HgCdTe2 (I-42d), electrons by HSE06 + SOC -> Seebeck coefficient S at T = 900 K and doping concentration 1e+18 cm⁻³ -236 μV/K, Seebeck coefficient S at T = 900 K and doping concentration 1e+19 cm⁻³ -123 μV/K
BaCa(CO3)2 (P21/m) by r²SCAN -> highest linear electro-optical (Pockels) coefficient 0.00 pm/V, maximum electro-optic figure of merit n³r 0.00 pm/V, largest electro-optic n³r normalised to the permittivity along the field 0.00 pm/V
tetragonal FeSi2 by r²SCAN -> root-mean-square displacement of iron along the c axis at 298 K 0.064 Å, root-mean-square displacement of iron perpendicular to the c axis at 298 K 0.055 Å, root-mean-square displacement of silicon along the c axis at 298 K 0.055 Å, root-mean-square displacement of silicon perpendicular to the c axis at 298 K 0.066 Å
Sr2MgP2 (Cmc21), at 300 K by r2SCAN+rVV10 -> phonon frequency below which 50% of the heat is carried 49 cm-1, phonon frequency below which 90% of the heat is carried 127 cm-1